First-principles data

As vacancy close to the In₀.₅Ga₀.₅As(110)/Al₂O₃ interface, 3.1 Å into the In₀.₅Ga₀.₅As from interface 1, the upper (110) face of In₀.₅Ga₀.₅As against Al₂O₃, site bonded to 2 Ga + 2 In; r2SCAN (remark: one site in one model; one charge is only metastable; the same calculation in HSE06 missed its lab check); transition level above valence band of In0.5Ga0.5As (+3/+2): -0.26 eV